Computed values

## Ca2IrGe2 (C2/m)
DFT-r2SCAN results
heat of formation: -0.8 eV per atom

## Ta6W5Mo (Immm)
DFT-r2SCAN results
heat of formation: -0.1 eV per atom

## Li4Pa3ZrSe8 (R-3m)
DFT-r2SCAN results
heat of formation: -1.5 eV per atom

## KWCl6 (C2/c)
r2SCAN+U+rVV10 results
heat of formation: -1.3 eV per atom
measured: KWCl6 (phase not stated): formation enthalpy = -996 kJ/mol (single crystal)

## Hf4GeSb7 (Pm)
DFT-r2SCAN results
heat of formation: -0.5 eV per atom

## PbFeIn2O6 (R3)
r2SCAN+U results
heat of formation: -1.6 eV per atom

## NaCaY(SO4)3 (R3c)
DFT-r2SCAN results
heat of formation: -2.3 eV per atom

## Ta4Mn3Ru (Pmmm)
DFT-r2SCAN results
heat of formation: -0.2 eV per atom

## Sr2YBiO6 (Pn-3)
DFT-r2SCAN results
heat of formation: -2.6 eV per atom

## YPt5Sb (P4/mmm)
DFT-r2SCAN results
heat of formation: -0.8 eV per atom

## Cs3Ag2HgCl9 (P-3m1)
r2SCAN+rVV10 results
heat of formation: -1.4 eV per atom

## Ti5O (C2/c)
DFT-r2SCAN results
heat of formation: -1.0 eV per atom